DFT results

YSc3In2N6 in Amm2, #38, biaxial ε∥ = -1.2%, (001) plane by HSE06 -> computed direct band gap 2.023 eV